DFT results

Pd6Ge2Si (space group P-62m), on the lattice of Ni6Ge2Si by r2SCAN → mean density of states in a window of roughly ±0.2 eV centred on EF 0.179 states/eV per atom
ZrNbSi2As2 (space group P4mm, #99) by PBEsol → electron-phonon resistivity at 300 K 21 uOhm cm
MnInGaTe4 (space group I-4) by TASK (remark: not the ground state) → hole effective mass (harmonic mean over directions) 0.263 m_0, largest atomic spin magnetic moment 4.481 μ_B
CuAu-ordered CuInS2 (space group P-4m2, #115), biaxial ε∥ = -1.5%, (110) plane by PBEsol → min. optical phonon freq. at Γ (imag. as negative) 61.10 1/cm
ordered Cu2SnSTe0.5Se1.5 (space group P1, #1) by MACE-MPA-0 (machine-learned potential) → V/N 24 Å³/atom
K2PbSTe (space group P21/m, #11), under +2.4% shear between [100] and [010] by r2SCAN (remark: without LO-TO splitting) → highest-frequency Γ mode without LO–TO splitting 290 1/cm
Rb2YGaBr6 (space group R-3, #148) by PBEsol (remark: doubtful) → electron effective mass m* 0.79 m_0
L12 Pt3Ni (space group Pm-3m) by HSE06 (remark: doubtful) → mean density of states in a window of roughly ±0.2 eV centred on EF 0.744 states/eV per atom, electron spin polarization in an energy window around EF -43.37 %
Y2Ir2In (space group Immm, #71) by PBEsol → min. optical phonon freq. at Γ (imag. as negative) 83.63 1/cm
ordered W0.5Mo0.5Si0.5Ge1.5 (space group Cm, #8), +1% [100] uniaxial strain, lateral dimensions fixed by r2SCAN (remark: without LO-TO splitting) → highest-frequency Γ mode without LO–TO splitting 344 1/cm
Ca2Ge4AsP3 (space group Pm), +4.5% shear strain between [010] and [001] by rVV10 → min. optical phonon freq. at Γ (imag. as negative) 63.43 1/cm
Cu3Pt (space group R-3m, #166), with the lattice vectors of Cu3Ni by r2SCAN → mean density of states in a window of roughly ±0.2 eV centred on EF 0.349 states/eV per atom, mean magnitude of the group velocity on the Fermi surface 8.042 10⁵ m/s
FeRh2In (space group P4/mmm, #123) by MACE-MPA-0 (machine-learned potential) → V/N 15 Å³/atom
Cu3AgCl4 (space group I-42m, #121) by HISS → electron effective mass m* 0.35 m_0
MgZr2N (space group R-3m, #166) by HSE06 (remark: doubtful: it includes the strain energy of another functional's geometry) → formation enthalpy -1.0 eV/atom
Mo3Co2Ni (space group P-6m2, #187) by vdW-DF-cx → computed Eg 0.0 eV